DFT results

Crystal  Case  Method  Remark  Mean energy of the second-lowest minority-spin Nb d level in the conduction band (above the valence band edge) [eV]  Bottom of the second-lowest minority-spin Nb d level in the conduction band (above the valence band edge) [eV]  Top of the second-lowest minority-spin Nb d level in the conduction band (above the valence band edge) [eV]  Filling of the second-lowest minority-spin Nb d level in the conduction band [%]  Share on Nb of the second-lowest minority-spin Nb d level in the conduction band [%]
niobium-doped Ga2O3 in the α (R-3c) phase (Nb on 3.12% of Ga sites, 1.3×10²¹ Nb atoms per cm³)  neutral dopants in a periodic supercell, undoped r2SCAN lattice parameters, without SOC  DFT-r2SCAN  not checked against measurements; dopant states pin the Fermi level, so the carrier count is an estimate  6.29  6.19  6.40  0.0  64